r²SCAN+rVV10 predicts that potassium trifluorostannate(II) (P2_12_12_1) has a bulk modulus K of 18 GPa.
r²SCAN+rVV10 predicts that TaHO2 (R3m) has a heat of formation of -1.8 eV per atom.
r2SCAN predicts that Ag7Zr4O12 (P31m) has a crystallographic density Dx of 5.84 g/cc, a crystal binding energy relative to isolated atoms of 5.27 eV per atom and a N(EF) of 0.344 per eV per atom.
r2SCAN gives Rh2CuGa4 (R-3m) a magnetic moment per atom of 0.0 μB/atom.
r2SCAN gives Pb2Sc6N3S2 (P-3m1) a heat of formation of -1.6 eV per atom.
r2SCAN predicts that the (301) surface of Nd2Ni2In (P4/mbm) (no spin) has a workfunction of 3.1 eV.
r2SCAN gives EuSi62S (R3m) a crystallographic density Dx of 2.45 g/cc, a formation energy with respect to competing phases of 108 meV atom⁻¹, a crystal binding energy relative to isolated atoms of 4.57 eV per atom and a N(EF) of 0.06 per eV per atom.
r2SCAN gives the Ti3Ge (310) surface (I-4) a surface energy per unit area of 1.9 J m-2.
r2SCAN predicts that Nb4VSi3 (I4/mcm) (remark: the magnetic order is undecided) has a magnetic moment per atom of 0.0 μB/atom.
DD-RSH-CAM with spin-orbit coupling gives Li4Sr2YAlSiN6 (Cm) a theoretical band gap of 3.8 eV.
a search for surface states (r²SCAN) predicts that Zn2Be2Se3S (Pmn21) (remark: may differ on a face or cut of like energy) has a theoretical band gap narrowing due to unoccupied surface states of 0.03 eV and a theoretical energy range of the band gap covered by surface states of 0.03 eV.
r²SCAN+rVV10 gives KBaBi (P6_3/mmc) an average volume per atom of 40 Å³ per atom.
HSE06 predicts that In2Te2S (Imm2) has a theoretical band gap of 1.8 eV.
HSE06 gives TiGe2O6 (P321) a theoretical band gap of 4.2 eV.
r2SCAN predicts that Os3IrSi4 (R3) (remark: the magnetic order is undecided) has a maximum local moment m_max of 0.20 μB, a volume magnetization μ0M of 0.09 T, a magnitude of the spin polarization at the Fermi level of 32 % and an energy change from FM to the most stable non-FM ordering of 3 meV per magnetic atom.
r²SCAN+rVV10 predicts that LaCu2AlS4 (P3121) has a bulk modulus K of 82 GPa.
DD-RSH-CAM with spin-orbit coupling gives ZnGa2GeAsP3 (Cm) a theoretical band gap of 1.9 eV.
r2SCAN predicts that the Re2Si3 (110) surface (I4/mmm) has a workfunction of 4.8 eV.
r2SCAN gives Gd2Hf3 (Cmcm) a theoretical band gap of 0.0 eV.
r2SCAN gives CaMg9Si10As20 (P2_1) an average volume per atom of 24 Å³ per atom.
r²SCAN+rVV10, without spin-orbit coupling, at 300 K gives boron nitride (P6_3mc) a m*_DOS,e of 1.07 m_0 and a hole density-of-states effective mass of 1.56 m_0.
r²SCAN+rVV10 gives the (112) surface of AcSi2 (P42/mmc) a workfunction of 3.5 eV.
r2SCAN predicts that HfMo2O6 (P2_1/c) has a magnetic moment per atom of 0.0 μB/atom.
r2SCAN predicts that the (121) surface of ScFeCo (Imma) has a workfunction of 3.8 eV.